Simulation summary

crystal, symmetry, functional, remark, result
orthorhombic Pd₅Zn₃, Cmmm, DFT (r2SCAN), -, single-crystal elastic constant C11 180 GPa; single-crystal elastic constant C12 153 GPa; single-crystal elastic constant C13 154 GPa; single-crystal elastic constant C22 223 GPa; single-crystal elastic constant C23 109 GPa; single-crystal elastic constant C33 233 GPa
monoclinic ZrAs₂Te, Pm, r2SCAN+rVV10, elastically unstable, single-crystal elastic constant C11 135 GPa; single-crystal elastic constant C12 49.7 GPa; single-crystal elastic constant C13 5.6 GPa; single-crystal elastic constant C22 156 GPa; single-crystal elastic constant C23 6.3 GPa; single-crystal elastic constant C33 39.8 GPa
triclinic PbC₁₂N₄H₁₀Br₂, P1̄, r2SCAN+rVV10, -, single-crystal elastic constant C44 19.2 GPa; single-crystal elastic constant C55 4.5 GPa; single-crystal elastic constant C66 5.7 GPa; single-crystal elastic constant C14 1.3 GPa; single-crystal elastic constant C15 0.0 GPa; single-crystal elastic constant C16 0.6 GPa
orthorhombic Y₂Ni₂Sn, Immm, DFT (r2SCAN), -, single-crystal elastic constant C44 22.5 GPa; single-crystal elastic constant C55 41.7 GPa; single-crystal elastic constant C66 58.8 GPa
ZnInGaSe2S2, P1, DFT (r2SCAN), -, single-crystal elastic constant C24 -5.8 GPa; single-crystal elastic constant C25 -0.2 GPa; single-crystal elastic constant C26 -0.5 GPa; single-crystal elastic constant C34 -4.9 GPa; single-crystal elastic constant C35 0.1 GPa; single-crystal elastic constant C36 0.0 GPa
NaCaGeO3(OH), P21, DFT (r2SCAN), -, single-crystal elastic constant C46 1.5 GPa
XA-type Fe₂CoSi, -, DFT (r2SCAN), -, single-crystal elastic constant C11 301 GPa; single-crystal elastic constant C12 176 GPa; single-crystal elastic constant C44 166 GPa
tetragonal NbNiAuZn, P4mm, DFT (r2SCAN), -, single-crystal elastic constant C11 211 GPa; single-crystal elastic constant C12 145 GPa; single-crystal elastic constant C13 157 GPa; single-crystal elastic constant C33 195 GPa; single-crystal elastic constant C44 89.1 GPa; single-crystal elastic constant C66 58.5 GPa
monoclinic C₁₀H₂Ag₄O₈, P2₁/c, r2SCAN+rVV10, -, single-crystal elastic constant C44 21.8 GPa; single-crystal elastic constant C55 33.3 GPa; single-crystal elastic constant C66 7.9 GPa; single-crystal elastic constant C15 46.6 GPa; single-crystal elastic constant C25 20.9 GPa; single-crystal elastic constant C35 29.3 GPa
monoclinic Bi₂OF₄, C2/c, DFT (r2SCAN), -, single-crystal elastic constant C46 3.3 GPa
orthorhombic Cs₂LiVO₄, Cmc2₁, DFT (r2SCAN), -, single-crystal elastic constant C44 5.6 GPa; single-crystal elastic constant C55 6.4 GPa; single-crystal elastic constant C66 11.0 GPa
rhombohedral SrIn₂Sn₂, R3̄m, DFT (r2SCAN), -, single-crystal elastic constant C11 62.7 GPa; single-crystal elastic constant C12 45.0 GPa; single-crystal elastic constant C13 15.2 GPa; single-crystal elastic constant C33 52.3 GPa; single-crystal elastic constant C44 11.3 GPa; single-crystal elastic constant C14 1.0 GPa
tetragonal ZnGa₃Sb₄, I4̄2m, r2SCAN+rVV10, -, single-crystal elastic constant C11 74.3 GPa; single-crystal elastic constant C12 44.5 GPa; single-crystal elastic constant C13 45.3 GPa; single-crystal elastic constant C33 73.3 GPa; single-crystal elastic constant C44 29.3 GPa; single-crystal elastic constant C66 27.6 GPa
tetragonal MgTi₄Rh₅, P4/mmm, DFT (r2SCAN), elastically unstable, single-crystal elastic constant C11 196 GPa; single-crystal elastic constant C12 207 GPa; single-crystal elastic constant C13 131 GPa; single-crystal elastic constant C33 252 GPa; single-crystal elastic constant C44 63.4 GPa; single-crystal elastic constant C66 71.8 GPa
Ti5Ga2Si2, Cmce, DFT (r2SCAN), elastically unstable, single-crystal elastic constant C11 235 GPa; single-crystal elastic constant C12 69.4 GPa; single-crystal elastic constant C13 73.9 GPa; single-crystal elastic constant C22 245 GPa; single-crystal elastic constant C23 73.4 GPa; single-crystal elastic constant C33 256 GPa
monoclinic Bi₅O₇(NO₃), P2₁/c, DFT (r2SCAN), -, single-crystal elastic constant C11 62.1 GPa; single-crystal elastic constant C12 20.3 GPa; single-crystal elastic constant C13 19.5 GPa; single-crystal elastic constant C22 59.5 GPa; single-crystal elastic constant C23 22.4 GPa; single-crystal elastic constant C33 76.4 GPa
triclinic RbGaSi₃O₈, P1̄, DFT (r2SCAN), -, single-crystal elastic constant C24 -15.3 GPa; single-crystal elastic constant C25 -10.8 GPa; single-crystal elastic constant C26 -18.4 GPa; single-crystal elastic constant C34 -18.8 GPa; single-crystal elastic constant C35 -12.9 GPa; single-crystal elastic constant C36 -1.3 GPa
cubic IrSi₂, Fm3̄m, DFT (r2SCAN), -, single-crystal elastic constant C11 221 GPa; single-crystal elastic constant C12 191 GPa; single-crystal elastic constant C44 43.1 GPa
cubic BaGe₂S₅, Fd3̄m, r2SCAN+rVV10, -, single-crystal elastic constant C11 64.9 GPa; single-crystal elastic constant C12 18.4 GPa; single-crystal elastic constant C44 12.5 GPa
Cu2NiSnSe4, C2, DFT (r2SCAN), -, single-crystal elastic constant C11 94.4 GPa; single-crystal elastic constant C12 49.7 GPa; single-crystal elastic constant C13 40.8 GPa; single-crystal elastic constant C22 80.4 GPa; single-crystal elastic constant C23 57.3 GPa; single-crystal elastic constant C33 103 GPa
tetragonal Mg₅Pd₄Au, P4/mmm, DFT (r2SCAN), -, single-crystal elastic constant C11 109 GPa; single-crystal elastic constant C12 99.5 GPa; single-crystal elastic constant C13 94.7 GPa; single-crystal elastic constant C33 116 GPa; single-crystal elastic constant C44 62.8 GPa; single-crystal elastic constant C66 53.6 GPa
monoclinic SnTe₅, P2/m, r2SCAN+rVV10, -, single-crystal elastic constant C11 46.1 GPa; single-crystal elastic constant C12 31.6 GPa; single-crystal elastic constant C13 36.8 GPa; single-crystal elastic constant C22 66.5 GPa; single-crystal elastic constant C23 22.3 GPa; single-crystal elastic constant C33 56.0 GPa
monoclinic La₈AuSn₂, C2/m, DFT (r2SCAN), -, single-crystal elastic constant C46 0.7 GPa
cubic Ca₁₂Ag₆In, Im3̄, DFT (r2SCAN), -, single-crystal elastic constant C11 43.1 GPa; single-crystal elastic constant C12 21.3 GPa; single-crystal elastic constant C44 10.2 GPa
orthorhombic Sr₂Zn₃, Immm, DFT (r2SCAN), -, single-crystal elastic constant C44 17.2 GPa; single-crystal elastic constant C55 6.5 GPa; single-crystal elastic constant C66 33.8 GPa
SmCr2Si2, I4/mmm, DFT (r2SCAN), -, single-crystal elastic constant C11 158 GPa; single-crystal elastic constant C12 71.7 GPa; single-crystal elastic constant C13 56.4 GPa; single-crystal elastic constant C33 210 GPa; single-crystal elastic constant C44 90.7 GPa; single-crystal elastic constant C66 74.7 GPa
orthorhombic NiSnS, Pca2₁, DFT (r2SCAN), -, single-crystal elastic constant C44 47.8 GPa; single-crystal elastic constant C55 65.2 GPa; single-crystal elastic constant C66 52.4 GPa
olivine Mg₂GeO₄, -, DFT (r2SCAN), -, single-crystal elastic constant C11 195 GPa; single-crystal elastic constant C12 66.1 GPa; single-crystal elastic constant C13 65.4 GPa; single-crystal elastic constant C22 221 GPa; single-crystal elastic constant C23 64.9 GPa; single-crystal elastic constant C33 323 GPa
orthorhombic Ba₂OI₂, Ibam, r2SCAN+rVV10, -, single-crystal elastic constant C44 5.7 GPa; single-crystal elastic constant C55 16.9 GPa; single-crystal elastic constant C66 7.2 GPa
orthorhombic Zr₃Ni₄Ge₄, Immm, DFT (r2SCAN), -, single-crystal elastic constant C44 93.3 GPa; single-crystal elastic constant C55 89.2 GPa; single-crystal elastic constant C66 115 GPa
RhPSe, P213, DFT (r2SCAN), -, single-crystal elastic constant C11 346 GPa; single-crystal elastic constant C12 65.5 GPa; single-crystal elastic constant C44 85.6 GPa
triclinic Na₂CaP₂O₇, P1̄, DFT (r2SCAN), -, single-crystal elastic constant C45 -0.6 GPa; single-crystal elastic constant C46 5.1 GPa; single-crystal elastic constant C56 -8.1 GPa